DFT results

Rh<sub>4</sub>GaGe<sub>3</sub> (space group R3) by r²SCAN+rVV10 → formation energy -0.56 eV/atom
Ba4CeMn3O12 (space group R-3m) by r²SCAN+U → formation energy -2.81 eV/atom
ordered SnTe<sub>0.5</sub>S<sub>0.5</sub> (space group P2<sub>1</sub>/m) by r2SCAN meta-GGA → formation energy -0.34 eV/atom
Ga<sub>5</sub>P<sub>3</sub>Te<sub>3</sub> (space group Cm) by r2SCAN meta-GGA → formation energy -0.38 eV/atom
iridarsenite (IrAs<sub>2</sub>) by HSEsol → formation energy -0.69 eV/atom
Na2Zr(OH)6 (space group P-3) by r²SCAN+rVV10 → formation energy -1.79 eV/atom
alpha-CdCrO<sub>4</sub> by r²SCAN+rVV10 → formation energy -1.74 eV/atom
Y<sub>4</sub>AgHg<sub>3</sub> (space group I4/mmm) by r²SCAN+rVV10 → formation energy -0.55 eV/atom